Calculated properties

HISS run on substitutional carbon (C_O) near the interface in an amorphous SiO2-on-InGaZnO4 stack, both layers amorphous, 2.2 angstroms inside the InGaZnO4 (amorphous) from interface 2 (remark: one site in one model; one charge is only metastable; the glass itself may hold the carrier; includes a wider rearrangement of the stack; an unsure charge correction; the same calculation in HSE06 missed its lab check) finished: +6/+4 CTL referenced to the VBM of amorphous InGaZnO4 = 4.07 eV, +6/+2 CTL referenced to the VBM of amorphous InGaZnO4 = 3.82 eV
HSE06 run on O-deficient site (V_O) with added Se close to the a-Al2O3/a-InGaZnO4 interface, 0.2 angstroms inside the InGaZnO4 (amorphous) from interface 1 (remark: one site in one model; the passivant doesn't stay bonded at the defect; includes a wider rearrangement of the stack; an unsure charge correction; its depth differs with its charge; this method missed its lab check) finished: +6/+4 CTL referenced to the VBM of amorphous InGaZnO4 = 1.18 eV
TASK run on substitutional carbon (C_O) near the interface in an amorphous HfO2-on-InGaZnO4 stack, both layers amorphous, 0.9 angstroms inside the InGaZnO4 (amorphous) from interface 1 (remark: one site in one model; includes a wider rearrangement of the stack; its depth differs with its charge; the same calculation in HSE06 missed its lab check) finished: +6/+4 CTL referenced to the VBM of amorphous InGaZnO4 = 1.00 eV